Computed values

chromium silicide (Cr<sub>4</sub>Si<sub>3</sub>) (R-3) | r²SCAN | largest atomic magnetic moment 2.42 μ_B | saturation magnetisation μ_0M_s 0.76 T | spin polarization ratio at the Fermi energy (absolute value) 68 %
iron nickel silicide (Fe<sub>2</sub>Ni<sub>3</sub>Si<sub>3</sub>) (Cmcm) | r²SCAN | largest atomic magnetic moment 2.34 μ_B | saturation magnetisation μ_0M_s 0.00 T | spin polarization ratio at the Fermi energy (absolute value) 0.00 % | FM stabilisation energy against the most favourable competing order -54.5 meV per magnetic atom
La<sub>2</sub>CuMnAsO<sub>2</sub>Te (P4/nmm) | r²SCAN | largest atomic magnetic moment 3.93 μ_B | saturation magnetisation μ_0M_s 0.00 T | FM stabilisation energy against the most favourable competing order -467.6 meV per magnetic atom
magnesium manganese scandium nitride (Mg<sub>3</sub>MnScN<sub>4</sub>) (P2<sub>1</sub>/m) | HSE | largest atomic magnetic moment 1.75 μ_B | saturation magnetisation μ_0M_s 0.00 T | FM stabilisation energy against the most favourable competing order -20 meV per magnetic atom
iron aluminum silicide (Fe<sub>2</sub>AlSi) (P2<sub>1</sub>) | r²SCAN | largest atomic magnetic moment 1.88 μ_B | saturation magnetisation μ_0M_s 0.80 T | spin polarization ratio at the Fermi energy (absolute value) 54 % | FM stabilisation energy against the most favourable competing order 50 meV per magnetic atom
Tb<sub>3</sub>V intermetallic (P4/mmm) | r²SCAN (remark: 4f moments left out) | largest atomic magnetic moment 3.18 μ_B | saturation magnetisation μ_0M_s 0.00 T | spin polarization ratio at the Fermi energy (absolute value) 0.00 % | FM stabilisation energy against the most favourable competing order -49 meV per magnetic atom
zinc iron scandium oxide (Zn<sub>2</sub>FeScO<sub>5</sub>) (P6<sub>3</sub>/mmc) | r²SCAN+U | largest atomic magnetic moment 4.07 μ_B | saturation magnetisation μ_0M_s 0.00 T | FM stabilisation energy against the most favourable competing order -20 meV per magnetic atom
zirconium tungsten nitride (Zr<sub>2</sub>W<sub>3</sub>N<sub>6</sub>) (P6<sub>3</sub>/mcm) | r²SCAN+rVV10 | largest atomic magnetic moment 0.27 μ_B | saturation magnetisation μ_0M_s 0.00 T | spin polarization ratio at the Fermi energy (absolute value) 0.00 % | FM stabilisation energy against the most favourable competing order -18.9 meV per magnetic atom
Mn<sub>2</sub>Pd intermetallic (Cmcm) | r²SCAN | largest atomic magnetic moment 4.01 μ_B | saturation magnetisation μ_0M_s 0.00 T | spin polarization ratio at the Fermi energy (absolute value) 0.00 % | FM stabilisation energy against the most favourable competing order -199 meV per magnetic atom
Mn(SO<sub>4</sub>)F (C2/c) | r²SCAN+U | largest atomic magnetic moment 3.37 μ_B | saturation magnetisation μ_0M_s 0.56 T | FM stabilisation energy against the most favourable competing order 1.9 meV per magnetic atom
CoGaNbO₆ (P321) | r²SCAN+U | largest atomic magnetic moment 0.73 μ_B | saturation magnetisation μ_0M_s 0.00 T | FM stabilisation energy against the most favourable competing order -9 meV per magnetic atom
Fe<sub>9</sub>Sn intermetallic (Cmmm) | r²SCAN | largest atomic magnetic moment 2.84 μ_B | saturation magnetisation μ_0M_s 2.19 T | spin polarization ratio at the Fermi energy (absolute value) 42 % | FM stabilisation energy against the most favourable competing order 55 meV per magnetic atom
gallium niobium tungsten sulfide (GaNbWS<sub>5</sub>) (P1) | r²SCAN+rVV10 | largest atomic magnetic moment 1.07 μ_B
zinc indium oxide (Zn<sub>2</sub>InO<sub>4</sub>) (P2/m) | r²SCAN | largest atomic magnetic moment 0.57 μ_B | saturation magnetisation μ_0M_s 0.00 T | FM stabilisation energy against the most favourable competing order -7 meV per magnetic atom
titanium gold antimonide (Ti<sub>3</sub>AuSb<sub>5</sub>) (Pnma) | r²SCAN+rVV10 (remark: the magnetic order is undecided) | largest atomic magnetic moment 0.38 μ_B | saturation magnetisation μ_0M_s 0.00 T | spin polarization ratio at the Fermi energy (absolute value) 0.00 % | FM stabilisation energy against the most favourable competing order -2 meV per magnetic atom
Cu(OH)Br (P21/c) | HSE06+D3 | largest atomic magnetic moment 0.70 μ_B | saturation magnetisation μ_0M_s 0.00 T | FM stabilisation energy against the most favourable competing order -2 meV per magnetic atom